DFT results

When Ti2FeRh2Sn2 in R3m is calculated with r²SCAN, the rigidity modulus is 64 GPa and the Young's modulus E is 166 GPa.

When Nb4Fe3CoSb4 in P-43m (double counting: fixed, bands: pbesol, kelvin: 600) is calculated with PBEsol+DMFT at 600 K with a fixed double counting, paramagnetic, the DMFT-calculated electronic gap of the paramagnet is 0.0 eV, the ratio of the DMFT effective mass to the band mass is 1.21, the γ_DMFT per f.u. is 22.3 mJ/(mol K²), the DMFT persistent local moment is 0.15 μB and the largest instantaneous local magnetic moment along one axis from DMFT is 1.73 μB.

We ran r²SCAN on CaCdVO3Te in P1 and found that its volumetric mass density is 4.36 g/cm³, its energy relative to competing phases is 61 meV per atom and its crystal binding energy relative to isolated atoms is 4.92 eV/atom.

We ran r²SCAN on Sc2Fe3Ge2Si3 in P4/mnc and found that its calculated energy band gap is 0.00 eV.